Calculated properties

A Hf atom (bonded to 12 C) of intact adsorbed HfCp2Me2 on Ru(0001) (clean surface) (adsorbate coverage of 0.99 per nm²) was studied in r2SCAN on r2SCAN+rVV10 geometries (remark: at best metastable, as a reacted form is lower; a charge-transfer final state, so the main line may lie higher), where its net Bader charge of the core-ionized hafnium atom, core-hole charge included equals 1.91 e and its Bader electrons gained by the adsorbate upon core-hole creation (overestimates the charge transfer) equals 0.87.
Within r2SCAN+rVV10//rev-vdW-DF2, a (110) slab of PdAl (space group P213, cubic) (outer planes as cut: Al/Al/AlPd/Pd at depths of 0.0/0.4/1.1/1.8 Å) (remark: not checked against measurements) is found to have a surface formation energy (at mid-range chemical potentials) of 2.05 J/m^2.
The reaction O-H* + MoO2Cl2 → O-MoO2Cl* + HCl at a full inhibitor layer of (diethylamino)trimethylsilane (bound by SiMe3(NEt2) + H* → SiC3H9* + C4H11N; 2.8 per nm²), less one molecule per cell, on a-SiO2 (4.1 OH/nm²) (1.45 nm² slab cell, gas phase at 10 Pa) was studied in transition-state theory on optB88-vdW//r2SCAN+rVV10 (remark: not checked against measurements; one patch of a glass that a learned potential made; the slab has a lower form; with estimated vibrations), where its Arrhenius activation energy for reaction from the adsorbed state (400 °C) equals 0.77 eV, its base-10 logarithm of the unimolecular rate constant from the adsorbed state in s⁻¹ at 400 °C equals 7.5, its log10 kr (reverse reaction, kr in s⁻¹) at 400 °C equals 8.8, its EA (Arrhenius) for volatile product desorption at 400 °C equals 0.42 eV, its log10 of the rate coefficient for desorption of the gaseous product in s⁻¹ at 400 °C equals 12.0 and its log10 of the reactive sticking probability at 400 °C equals -5.3.
Within RPBE on rescaled r2SCAN geometries, an unsupported 0.47-nm-thick nanosheet with (10-10) faces, made of Os (space group P63/mmc, hexagonal) (conduction along [1-210] at 300 K, 4 layers of atoms, each face ending in Os and cut 0.79 Å above the layer beneath) (remark: not checked against measurements) is found to have a ballistic conductance per unit width for a Fermi level shift of -0.2 eV of 8.64 G₀/nm, a ballistic conductance per unit width for a Fermi level shift of -0.1 eV of 8.35 G₀/nm, a ballistic conductance per unit width for a Fermi level shift of +0.1 eV of 9.04 G₀/nm and a ballistic conductance per unit width for a Fermi level shift of +0.2 eV of 8.46 G₀/nm.
a Si vacancy near the interface of SiO2 on Si(110) (2.9 Å into the Si from interface 1, at a site bonded to 4 Si) was studied in DFT-HSE06 (remark: one site in one model; this method missed its lab check), where its A_iso(29Si) of the atom with the highest spin population, q = -1 equals -306.7 MHz.
SiI2N(CH3)2* → SiIN(CH3)2* + I* on the Si-terminated Mo3Si(110) surface was studied in harmonic transition-state theory on r2SCAN+rVV10//rev-vdW-DF2 (remark: the same calculation in rev-vdW-DF2 missed its lab check on barriers; the saddle has no imaginary mode on a rigid slab), where its log10 of the forward rate coefficient in s⁻¹ at 200 °C equals 10.7, its log10 of the forward rate coefficient in s⁻¹ at 300 °C equals 11.0, its log10 of the forward rate coefficient in s⁻¹ at 400 °C equals 11.1 and its log10 of the site-normalized backward rate constant in s⁻¹ at unit coverages, 300 °C equals 11.4.
a fully strained (unrelaxed in-plane) epitaxial Ni layer on Mo(110) was studied in rev-vdW-DF2 (remark: the same calculation in r2SCAN+rVV10 missed its lab check on wetting; the program warned about an electronic state), where its −E_ads per atom for the first monolayer, relative to free atoms (positive = bound) equals 5.17 eV.
a single Ir adatom at a B-type step on Ir(111) with Bi in every other edge site was studied in r2SCAN+rVV10 (remark: the adatom is metastable, as it's lower once it enters or rearranges the surface; the added element's arrangement is assumed), where its distance to the nearest Ir atom at the step's foot equals 2.51 Å, its Bader charge at the step's foot equals -0.17 e and its Hirshfeld spin moment, absolute value, at the step's foot equals 0.14 μB.
A vacancy of Al in B2 RuAl (space group Pm-3m) was studied in DFT-r2SCAN (remark: not checked against measurements), where its triply degenerate eigenvalue of the elastic dipole tensor (> 0 for dilatation of the crystal) equals -6.2 eV.
a 3-layer stack of H-MoTe2 in AbA BaB AbA stacking (sites lettered from the bottom, anions in capitals) was studied in r2SCAN+rVV10, where its interlayer spacing between layers 1 and 2 from the bottom (nearest atomic planes) equals 3.528 Å and its interlayer spacing between layers 2 and 3 from the bottom (nearest atomic planes) equals 3.528 Å.
the reaction SiBrI3* → SiBrI2* + I* on Si-terminated hexagonal MoSi2(10-11) was studied in rev-vdW-DF2, where its TS Si···I distance (bond cleavage) equals 2.87 Å, its imaginary frequency of the transition state (magnitude, rigid slab) equals 18 cm⁻¹, its Bader charge on the adsorbate in the transition state (net) equals -0.31 e and its zero-point energy correction to the forward activation energy equals -0.03 eV.
Within ωB97M-V//ωB97X-D3(BJ), the gas-phase dissociation Mo(iPrCp)2⁻ → Mo(iPrCp)⁻ + iPrCp (remark: not checked against measurements) is found to have a 0 K dissociation energy of 5.13 eV.
Within ωB97M-V/SMD//B3LYP-D4, the second transition state (TS2) for breaking the Si-N bond of the Si3N4 model cluster Si(NH2)3-N(SiH3)2 with NH2O⁻(aq) (3 further explicit waters, etchant at 1 mol/L, associative path; at this point: Si-N breaks) is found to have a Si-N Wiberg bond order (bond to the leaving group) of 0.14, an IAO net charge q(Si) of the central atom of 1.75 e and a net atomic charge of the leaving N from IAO population analysis of -1.37 e.
Within DFT-r2SCAN, a vacancy of Hf next to a vacancy of O in monoclinic HfO2 (space group P21/c) (charge -2, on the O site with 3 Hf at 2.04 to 2.14 Å, atom: O with 2 Hf at 1.93 to 2.00 Å, 2.1 Å from the defect) is found to have a ground-state partial charge on oxygen from Bader analysis of -1.21 e and an O Bader charge variation ΔQ with respect to the perfect lattice of 0.08 e.
a Si vacancy near the interface of SiO2 on the polar faces of 4H-SiC (model 4) (3.8 Å into the 4H-SiC from interface 2, the C face, (000-1), of 4H-SiC against SiO2, at a site bonded to 4 C, Fermi level at the VBM of 4H-SiC, against Si) was studied in DFT-r2SCAN (remark: one site in one model; not checked against measurements), where its ΔEf, charge state -1 equals 8.57 eV, its ΔEf, charge state -2 equals 10.52 eV, its ΔEf, charge state -3 equals 12.94 eV and its ΔEf, charge state -4 equals 15.85 eV.
Within DFT-HSE06, a gallium–phosphorus divacancy in zincblende GaP (space group F-43m, cubic) (lowest-energy configuration for each charge state) (remark: not checked against measurements) is found to have a formation energy relative to the unstrained crystal at -1.5% hydrostatic volume strain, charge -2, Fermi energy at the valence band edge of -193 meV, a formation energy relative to the unstrained crystal at +1.5% hydrostatic volume strain, charge -2, Fermi energy at the valence band edge of 158 meV, a formation energy relative to the unstrained crystal at -2% biaxial strain in the (001) plane, most stable orientation, defect charge -2, Fermi energy at the valence band edge of -644 meV, a formation energy relative to the unstrained crystal at +2% biaxial strain in the (001) plane, most stable orientation, defect charge -2, Fermi energy at the valence band edge of -149 meV, an E_form(ε = -1%) − E_form(ε = 0), uniaxial σ ∥ [110], q = -2, EF = EV, lowest-energy orientation of -275 meV and an E_form(ε = +1%) − E_form(ε = 0), uniaxial σ ∥ [110], q = -2, EF = EV, lowest-energy orientation of -30 meV.